{"formula": "InAlN2", "sg": "Pna21", "xc": "HSE06", "calculated band gap [eV]": 2.81, "measured": "Al0.5In0.5N (alloy, wurtzite, P63mc): optical gap 2.56 eV (film, sputtered on sapphire, degenerate n-type 10^20-10^21 cm-3, Burstein-Moss shifted)"}
{"formula": "AgZn15O12S4", "sg": "Cm", "xc": "HSE06", "calculated band gap [eV]": 0.79}
{"formula": "Gd2W4O15", "sg": "P-1", "xc": "HSE06", "calculated band gap [eV]": 4.61}
{"formula": "SrV4O9", "sg": "P4/n", "xc": "r2SCANh", "calculated band gap [eV]": 3.17}
{"formula": "BaZn2O3", "sg": "Cmc21", "xc": "HSEsol", "calculated band gap [eV]": 3.55}
{"formula": "HoNiHg", "sg": "P-62m", "xc": "r2SCAN", "remark": "4f levels left out", "calculated band gap [eV]": 0.00}
{"formula": "SrLaInO4", "sg": "Pmc21", "xc": "HSE06", "calculated band gap [eV]": 3.98}
{"formula": "Ba5SrO6", "sg": "C2/m", "xc": "an optimally tuned hybrid with spin-orbit coupling", "calculated band gap [eV]": 4.14}
{"formula": "Be2TeSe", "sg": "I-42d", "xc": "HSE06 with spin-orbit coupling", "calculated band gap [eV]": 2.72}
{"formula": "moganite (SiO2)", "case": "start: r²SCAN", "xc": "GW (G0W0@r2SCAN)", "calculated band gap [eV]": 9.74, "measured": "SiO2 (amorphous, fused silica): band gap 9.0 eV (298 K)"}
{"formula": "Zr9TiIn2", "sg": "P4/mmm", "xc": "r2SCAN", "calculated band gap [eV]": 0.00}
{"formula": "NaPt2Se3", "sg": "P63mc", "xc": "HSE06", "calculated band gap [eV]": 1.69}
{"formula": "pyrochlore Y2Zr2O7", "xc": "HSE06", "calculated band gap [eV]": 4.41}
{"formula": "KGd(CO3)2", "sg": "C2/c", "xc": "HSE06", "calculated band gap [eV]": 6.21}
{"formula": "Ba4SbCl5", "sg": "Pmn21", "xc": "HSE06", "calculated band gap [eV]": 1.71}
{"formula": "ScNb3(PO4)6", "sg": "R3", "xc": "r2SCAN+rVV10", "calculated band gap [eV]": 3.52}
{"formula": "famatinite Cu3SbS4", "sg": "I-42m", "xc": "r2SCAN0", "calculated band gap [eV]": 1.74, "measured": "band gap 0.74 eV (famatinite, 298 K)"}
{"formula": "Gd2ZrO5", "sg": "Pnma", "xc": "HSE06", "calculated band gap [eV]": 5.39}
{"formula": "Ti30V6C36N", "sg": "Cm", "case": "spin-unpolarized", "xc": "r2SCAN", "calculated band gap [eV]": 0.00}
{"formula": "Pr3Si2S8Cl", "sg": "C2/c", "xc": "HSE06", "remark": "4f levels left out", "calculated band gap [eV]": 3.72}
{"formula": "Tl24SrHg7Br40", "sg": "I-4m2", "xc": "HSEsol", "calculated band gap [eV]": 2.60}
{"formula": "Yb3Ga5O12", "sg": "Ia-3d", "xc": "HSE06", "calculated band gap [eV]": 4.83}
{"formula": "InSiSe3", "sg": "P-31m", "xc": "vdW-DF3-opt2", "calculated band gap [eV]": 0.61}
{"formula": "CaGeO3 wollastonite", "sg": "P-1", "xc": "HSE06", "calculated band gap [eV]": 5.42}